DFT results

According to DFT-r2SCAN, Sr on Ga's site in zinc-blende GaAs (F-43m) (charge -1, Sr relaxed off the site) (remark: rough, as an atom is too loosely held to be harmonic) has a Sr–As stretching force constant for the 3 nearest As atoms among the neighbors of Sr and of its initial site of 5.0 eV/Å² and a stretching constant k(Sr–As) for the 4th nearest As among atoms neighboring Sr or its starting site of 5.0 eV/Å².